DFT results

## 4H-silicon carbide, antisite silicon on the carbon sublattice, 4H polytype, charge +1, spin 1/2, on the quasi-cubic site of C, about C1 symmetry, nucleus: Si with 3 C at 1.87 to 1.88 Å and 1 Si at 2.16 Å, 2.16 Å from the atom with the most spin
PBEsol on HSE06 geometries results
site spin magnetisation (Voronoi-cell integration): 0.003 electrons